Simulation summary

| Compound | Symmetry | Method | Conduction-band effective mass [m0] |
|---|---|---|---|
| orthorhombic potassium magnesium trichloride | - | r²SCAN | 0.45 |
| monoclinic HgNaBrF2 | P21/m | r2SCAN+rVV10 | 0.49 |
| tetragonal V5CdTl4O15Cl | P4 | r²SCAN | 10.00 |
| tetragonal Pd4TiHf2Sb4 | I-42m | r²SCAN | 1.00 |
| TiV2Se4 | Fdd2 | r²SCAN | 2.40 |
| Mg2B2O5 | P21/c | r²SCAN | 0.49 |
| orthorhombic AlK2CsAs2 | Ibam | r2SCAN+rVV10 | 0.23 |
| tetragonal K3CsS2 | P-4m2 | r2SCAN+rVV10 | 0.38 |
| rhombohedral LaKTe2 | R-3m | r2SCAN+rVV10 | 0.58 |
| orthorhombic MnCeRbO4 | Imma | r2SCAN+U | 7.20 |
| cubic RuFeBa2O6 | Fm-3m | r2SCAN+U | 2.30 |
| monoclinic ZnBa2F8 | C2/m | r²SCAN | 20.00 |